Calculated properties

ωB97X-D3(BJ) run on gaseous GaCl3(NH3)⁺, doublet, cation of: amminetrichlorogallium finished: ∠(Cl–Ga–N)_max = 111 degrees